First-principles data

monoclinic Sc2SnSe5 (C2/m, #12)
functional: r²SCAN+rVV10
density: 5.03 g/cm³
energy above competing phases: 13 meV/atom
cohesive energy: 4.56 eV/atom

rhombohedral Hf5C2 (R-3m, #166)
functional: r²SCAN
density: 12.74 g/cm³
energy above competing phases: 29 meV/atom
cohesive energy: 7.35 eV/atom
states at Fermi level: 0.37 per eV per atom

trigonal Li2Si (P3121, #152), no spin
functional: r²SCAN
density: 1.53 g/cm³
cohesive energy: 2.67 eV/atom
states at Fermi level: 0.19 per eV per atom
expt.: Li2Si (C2/m): density = 1.364 g/cm³

Pt2ScInTe5 (P-1)
functional: r²SCAN+rVV10
density: 8.19 g/cm³
energy above competing phases: 147 meV/atom
cohesive energy: 4.11 eV/atom
states at Fermi level: 0.38 per eV per atom

LaNbSn2 (I4/mmm)
functional: r²SCAN
density: 7.20 g/cm³
energy above competing phases: 190 meV/atom
cohesive energy: 4.64 eV/atom
states at Fermi level: 0.88 per eV per atom

Lu2NiO5 (C2/m)
functional: r²SCAN+U
density: 8.63 g/cm³
energy above competing phases: 43 meV/atom

monoclinic Co2SiB (P21, #4)
functional: r²SCAN
density: 6.97 g/cm³
energy above competing phases: 189 meV/atom
cohesive energy: 5.27 eV/atom
states at Fermi level: 0.15 per eV per atom

Fe3MoO6 (P-1)
functional: r²SCAN+U
density: 5.61 g/cm³
energy above competing phases: 27 meV/atom

monoclinic GeSe (Pm, #6)
functional: optB86b-vdW
density: 5.38 g/cm³
energy above competing phases: 23 meV/atom
expt.: GeSe (orthorhombic, Pnma): density = 5.52 g/cm³

Rb2PdCr2Te2Se2 (Fmm2)
functional: r²SCAN+rVV10
density: 5.03 g/cm³
energy above competing phases: 92 meV/atom
cohesive energy: 3.44 eV/atom

trigonal Cu3WSe5 (P3, #143)
functional: r²SCAN+rVV10
density: 7.00 g/cm³
energy above competing phases: 31 meV/atom
cohesive energy: 4.11 eV/atom
states at Fermi level: 0.55 per eV per atom

rhombohedral Li6Mn9Rh7O32 (R-3m, #166)
functional: r²SCAN+U
density: 5.14 g/cm³
energy above competing phases: 27 meV/atom
states at Fermi level: 0.10 per eV per atom

monoclinic Zn2AlO2(AsO4) (P21/m, #11)
functional: r²SCAN+rVV10
density: 5.29 g/cm³
energy above competing phases: 55 meV/atom
cohesive energy: 4.72 eV/atom

hexagonal Re6RhB (P-6m2, #187)
functional: r²SCAN
density: 18.87 g/cm³
energy above competing phases: 95 meV/atom
cohesive energy: 7.09 eV/atom
states at Fermi level: 0.73 per eV per atom

rhombohedral InTiN2 (R-3m, #166)
functional: r²SCAN
density: 7.05 g/cm³
energy above competing phases: 375 meV/atom
cohesive energy: 4.83 eV/atom
states at Fermi level: 0.27 per eV per atom

ScInHfS5 (I41/amd)
functional: r²SCAN+rVV10
density: 4.49 g/cm³
energy above competing phases: 35 meV/atom
cohesive energy: 5.19 eV/atom